Calculated properties

LDA predicts that Hf4Ru in I4/m, #87 has a DOS near EF (about ±0.2 eV) of 1.122 states/eV per atom. PBEsol gives Sr2CdSi in Amm2 an enthalpy of formation of -0.3 eV/atom. HSE06 gives Ca2YCu3 in P4/mmm, #123 (on the lattice of Ca2YZn3) a DOS near EF (about ±0.2 eV) of 0.669 states/eV per atom. GW (G0W0@r²SCAN) gives BaSr2Y4O9 in R3 a calculated Eg of 5.1 eV. optB88-vdW predicts that Pt2Au in Fmmm, #69 has a DOS near EF (about ±0.4 eV) of 1.100 states/eV per atom. PBEsol predicts that CsClF6 in R-3, #148 has an εs of 9. r²SCAN+SOC predicts that BaY in P63/mmc, #194 has an enthalpy of formation of 0.3 eV/atom. LDA gives FeIrSi8 in Cmmm (remark: doubtful: it includes the strain energy of another functional's geometry) an enthalpy of formation of -0.3 eV/atom. PBEsol gives NaLiSeO4 in I-4, #82 a K0 of 33 GPa. r²SCAN-L gives Cs3KAu4 in Pm-3m, #221 a harmonic average of the effective mass of holes over crystal directions of 0.600 m0. PET-OMAD-S (machine-learned potential) gives Cu2Al2SeS3 in C2, #5 a lowest q = 0 optical phonon frequency ν_opt (minus sign if imaginary) of 65.79 cm⁻¹. LDA gives AgCu in P4/nmm, #129 (on the lattice of RhCu) a DOS near EF (about ±0.2 eV) of 0.250 states/eV per atom.